First-principles data

Calculations on the bimolecular gas-phase abstraction step CH3 + RuCl2(CO)3 → CH3Cl + RuCl(CO)3 with transition-state theory with Eckart tunneling on ωB97M-V//ωB97X-D3(BJ) (ωB97X-V for some structures) (remark: not checked against measurements) yield a log10 of the high-pressure-limit rate constant (cm³ molecule⁻¹ s⁻¹) at 100 °C of -15.5, a log10 of the high-pressure-limit rate constant (cm³ molecule⁻¹ s⁻¹) at 200 °C of -15.1, a log10 of the high-pressure-limit rate constant (cm³ molecule⁻¹ s⁻¹) at 300 °C of -14.8 and a log10 of the high-pressure-limit rate constant (cm³ molecule⁻¹ s⁻¹) at 400 °C of -14.5.